First-principles data

r2SCAN gives monoclinic Ba$_{2}$CdPuO$_{6}$ (P2$_{1}$/c, #14) a ΔE$_{hull}$ of 0.0 meV atom⁻¹, a cohesive energy of 5.25 eV/atom, a mass density of 7.64 g/cm³ and a spin-orbit-corrected formation energy per atom of -2.758 eV/atom.
r2SCAN predicts that rhombohedral Zn$_{2}$Ga$_{6}$Al (R3, #146) has a 3d orbital population per Zn atom (occupied states) of 9.9, an occupied Zn 3d band center relative to the Fermi level of -7.81 eV, a 4s orbital population per Ga atom (occupied states) of 1.2, an occupied Ga 4s band center relative to the Fermi level of -5.85 eV, a 4p orbital population per Ga atom (occupied states) of 2.1 and an occupied Ga 4p band center relative to the Fermi level of -3.74 eV.
r2SCAN+rVV10 gives rhombohedral Ba$_{2}$Rh$_{2}$Ga (R-3m, #166) a Drude plasma energy ħΩ_p of 2.26 eV, an rms electron group velocity at E$_{F}$ of 4.39 ×10⁵ m/s, a ρ·λ of 45.8 ×10⁻¹⁶ Ω m², a lowest plasma frequency ω$_{p}$ of 1.48 eV, a largest principal plasma frequency of 2.56 eV and a figure of merit ρλ along the optimal transport axis of 36.7 ×10⁻¹⁶ Ω m².
r2SCAN+U+rVV10 gives TiBr2Cl (Amm2) a density-of-states mass of conduction electrons of 15 mₑ, an effective density of states in the conduction band at 300 K of 1.5e+21 cm⁻³, a CB1–CB2 separation within the CBM spin channel of 0.00 eV, an effective mass of a hole (m*$_{h}$) of 2.8 mₑ, a hole DOS effective mass of 5.9 mₑ and an effective density of states at the valence band edge at 300 K of 3.6e+20 cm⁻³.
r2SCAN predicts that triclinic Bi$_{3}$InTa$_{4}$O$_{16}$ (P1, #1) has an elastic modulus c$_{44}$ of 45.6 GPa, an elastic modulus c$_{55}$ of 70.6 GPa, an elastic modulus c$_{66}$ of 75.1 GPa, an elastic modulus c$_{14}$ of 16.6 GPa, an elastic modulus c$_{15}$ of 10.1 GPa and an elastic modulus c$_{16}$ of 6.4 GPa.
r2SCAN gives monoclinic Y$_{3}$AuGe$_{3}$ (C2/m, #12) a 4p orbital population per Ge atom (occupied states) of 3.0 and an occupied Ge 4p band center relative to the Fermi level of -3.03 eV.
r2SCAN gives rhombohedral Ba$_{8}$PtAu$_{4}$ (R-3m, #166) an elastic modulus c$_{11}$ of 29.8 GPa, an elastic modulus c$_{12}$ of 12.8 GPa, an elastic modulus c$_{13}$ of 12.8 GPa, an elastic modulus c$_{33}$ of 28.0 GPa, an elastic modulus c$_{44}$ of 9.8 GPa and an elastic modulus c$_{14}$ of -0.9 GPa.
r2SCAN gives monoclinic NaCrHfS$_{4}$ (P2/m, #10) a mean Bader basin volume V$_{Bader}$ of Na of 9.7 Å^3, a mean Bader basin volume V$_{Bader}$ of Cr of 9.8 Å^3, a mean Bader basin volume V$_{Bader}$ of Hf of 12.0 Å^3 and a mean Bader basin volume V$_{Bader}$ of S of 29.6 Å^3.
r2SCAN gives orthorhombic RbPtSi (Cmce, #64) a density of states at the Fermi level of 0.23 per eV per atom.
r2SCAN gives YbAl3AmO7 (Cmm2) a saturation magnetization of 0.45 T and a spin polarization at the Fermi level of 100 %.
r2SCAN+rVV10 gives trigonal Cs$_{3}$AgHg$_{2}$Cl$_{8}$ (P-3m1, #164) a mean Bader effective charge Q$_{B}$ of Cs of 0.88 e, a mean Bader effective charge Q$_{B}$ of Ag of 0.66 e, a mean Bader effective charge Q$_{B}$ of Hg of 0.85 e and a mean Bader effective charge Q$_{B}$ of Cl of -0.63 e.
r2SCAN predicts that hexagonal Sc$_{2}$CSe (P6$_{3}$/mmc, #194) has an interband part of Im ε(ω) at a photon energy of 3 eV of 6.9 and an interband part of Im ε(ω) at a photon energy of 5 eV of 9.7.
r2SCAN+rVV10 gives triclinic C$_{14}$H$_{13}$NO$_{6}$Zn (P-1, #2) a ΔH$_{f}$ of -0.45 eV/atom.
r2SCAN+rVV10 shifted to the HSE06 gap predicts that orthorhombic Rb$_{2}$SrBr$_{4}$ (Pbam, #55) has a refractive index n (λ → ∞) of 1.65, an optical dielectric constant of 2.73, a n at 589 nm of 1.68, an optical anisotropy Δn in the long-wavelength limit of 0.006, a Δn at 589 nm of 0.007 and an Abbe value of 38.
r2SCAN gives tetragonal La$_{2}$VIr$_{3}$P$_{4}$ (P-4m2, #115) a shear modulus of elasticity of 77.2 GPa, a Young's modulus (Y) of 199 GPa, a Poisson's ratio ν of 0.29, a mass density of 9.86 g/cm³, a bulk modulus of 158 GPa and an A^U of 0.05.
r2SCAN+SOC predicts that MoO2 (R3m) has a spin splitting of the valence band of 0.00 meV and a spin-splitting energy ΔE (CB) of 5 meV.